[r²SCAN+D3(BJ)] Ti3S4Te2 (space group P-3m1): lattice constant a = 3.510 Å, lattice constant c = 18.25 Å, density = 4.493 g/cm³, mean distance to the nearest neighbour = 2.492 Å, shortest distance from Ti to its first shell of neighbours = 2.385 Å, longest distance from Ti to its first shell of neighbours = 2.446 Å
[GGA-PBEsol] Rh4SmLaSi4 (space group Cmmm, orthorhombic): lattice constant a = 5.759 Å, lattice constant b = 10.16 Å, lattice constant c = 5.758 Å, density = 8.018 g/cm³, mean distance to the nearest neighbour = 2.542 Å, shortest distance from Rh to its first shell of neighbours = 2.389 Å
[GGA-PBEsol] Cr3TaS8 (space group R-3m, rhombohedral), FM configuration: lattice constant a = 6.744 Å, lattice constant c = 15.97 Å, density = 4.699 g/cm³, mean distance to the nearest neighbour = 2.348 Å
[r²SCAN] tetragonal zinc phosphide, uniaxial strain ∥ [001]: -1.2%: lattice constant a = 8.064 Å, lattice constant c = 11.18 Å, density = 4.715 g/cm³, mean distance to the nearest neighbour = 2.340 Å, shortest distance from P to its first shell of neighbours = 2.312 Å, longest distance from P to its first shell of neighbours = 2.581 Å; vs expt.: unstrained Zn3P2 (P42/nmc): density 4.55 g/cm³ (288 to 298 K); unstrained Zn3P2 (tetragonal, Zn3P2 type (D5_9), P42/nmc): a = 8.113, c = 11.47 Å (single crystal, single-crystal X-ray diffraction)